{"compound": "TlNbO3(21-31) surface", "space_group": "R3m, no. 160", "method": "DFT (r2SCAN)", "surface energy per unit area [J m⁻²]": 0.58}
{"compound": "ScPt2Cd", "space_group": "Fm-3m", "method": "DFT (r2SCAN)", "volume per atom [A^3/atom]": 17.3}
{"compound": "low-temperature monoclinic BaBiO3", "space_group": "P21/c", "method": "DFT (r2SCAN)", "formation energy [eV per atom]": -2.00}
{"compound": "CoNiB2", "space_group": "P21/m, no. 11", "method": "DFT (r2SCAN)", "formation energy [eV per atom]": -0.26}
{"compound": "Sr4Zn2TaSbO10F2", "space_group": "Cm, no. 8", "method": "DFT (r2SCAN)", "volume per atom [A^3/atom]": 13.0}
{"compound": "Ru2Nb3O10", "space_group": "P42/mnm", "system": "(102) surface", "method": "DFT (r2SCAN)", "workfunction [eV]": 5.67}
{"compound": "ramsdellite TiO2(100) surface", "experiment": "TiO2 (rutile, P42/mnm): mean surface energy = 2.2 J/m² (surface enthalpy)", "method": "DFT (r2SCAN)", "surface energy per unit area [J m⁻²]": 0.65}
{"compound": "KErS2", "space_group": "R-3m", "system": "(10-17) surface", "method": "DFT (r2SCAN)", "surface energy per unit area [J m⁻²]": 0.52}
{"compound": "Ni26IrPt4AuGe30BAs", "space_group": "Pm, no. 6", "method": "DFT (r2SCAN)", "volume per atom [A^3/atom]": 13.8}
{"compound": "Zn15Sn2Ge15As32", "space_group": "P-4, no. 81", "method": "hybrid DFT (HSE06)", "volume per atom [A^3/atom]": 23.6}
{"compound": "Ni2RhGe3", "space_group": "Cmmm, no. 65", "method": "DFT (r2SCAN)", "calculated energy band gap [eV]": 0.00}
{"compound": "Cd4ZnO5", "space_group": "R3m, no. 160", "method": "the study of doping limits (r2SCAN, against HSE06's band edges)", "n-type pinning energy below the CBM [eV]": -2.11, "p-type doping limit relative to the valence band maximum [eV]": 0.78}
{"compound": "Ba6CaNi2W3O18", "space_group": "I4/m, no. 87", "method": "DFT (r2SCAN)", "formation energy [eV per atom]": -2.76}
{"compound": "CsIr2B2", "space_group": "I4/mmm, no. 139", "method": "r2SCAN+rVV10", "formation energy [eV per atom]": -0.26}
{"compound": "ScAlO3(100) surface", "space_group": "C2/m, no. 12", "method": "the study of adsorption in HSE06 (starting from r2SCAN's structures)", "F adsorption energy (HSE06) [eV]": 2.49}
{"compound": "Sr5LaSn4O14", "space_group": "Cm", "method": "r2SCAN+rVV10", "surface energy for the energetically favored orientation and termination [J m⁻²]": 0.57}